Cd3SnS2Te2 (space group #123) by HSE06 -> calculated band-gap energy 0.00 eV
VMoO5 (vanadyl molybdate) (space group #107) by LAK (remark: doubtful: it includes the strain energy of another functional's geometry) -> ΔHf -2.24 eV per atom